Computed values

K<sub>2</sub>NpTe<sub>4</sub>Th (P2/m) / r2SCAN+rVV10 / states at Fermi level with spin-orbit coupling: 0.53 per eV per atom
PdAuZn (Cm) / r2SCAN / resistivity times mean free path along worst axis: 24.0 ×10⁻¹⁶ Ω m²
Cs<sub>2</sub>F<sub>6</sub>NiZn (R-3m) / r2SCAN+U / energy above hull: 11 meV/atom / density: 5.27 g/cm³
Ba<sub>2</sub>Mg<sub>3</sub>Pt<sub>2</sub> (C2/m) / r2SCAN / absorption of a small sphere in water (400 to 700 nm): 25 μm²/μm³ / absorption of a small sphere in water (700 to 1350 nm): 6.3 μm²/μm³